First-principles data

Crystal  Space group  Theory  Remark  Formation energy [eV/atom]
CoAlGe  Pnma  optPBE-vdW  doubtful: it includes the strain energy of another functional's geometry  -0.28